Computed values

When Ti-site Ge in amorphous Ti₄₂Si₈N₅₀ (mean value over the sites sampled) is calculated with RPBE on r²SCAN geometries (remark: not checked against measurements; a learned potential made the glass; other atoms move most in some hops; some hops don't start from their lowest state; sites were chosen for an easy hop of the host's atom), the migration barrier into a neighboring Ti vacancy is 0.52 eV and the excess activation energy of vacancy-mediated hopping over Ti's own (hop barrier difference less vacancy binding) is -0.76 eV.
When Ti-site In in amorphous Ti₃₈B₂₅N₃₇ (mean value over the sites sampled) is calculated with r2SCAN meta-GGA (remark: not checked against measurements; a learned potential made the glass; other atoms move most in some hops; some hops end in hardly any well; only 2 sites gave a value; sites were chosen for an easy hop of the host's atom), the migration barrier into a neighboring Ti vacancy is 0.92 eV.
We ran RPBE on r²SCAN geometries on Ti-site Pd in amorphous Ti₄₂Si₈N₅₀ (mean value over the sites sampled) (remark: not checked against measurements; a learned potential made the glass; sites were chosen for an easy hop of the host's atom) and found that its migration barrier into a neighboring Ti vacancy is 0.46 eV.